formula, symmetry, system, method, V/N [Å^3/atom]
RuGe2, C2/m, under 15 GPa pressure, PET-OMAD-S (machine-learned potential), 14.1